First-principles data

HSE06 gives Ti$_{3}$Te (Pm$\bar{3}$n) a formation energy of -0.37 eV per atom.

HSE06 gives Mg$_{2}$Pd$_{5}$Ag$_{3}$Au$_{2}$ (Cm) (at 2.5 GPa) a theoretical band gap of 0.00 eV.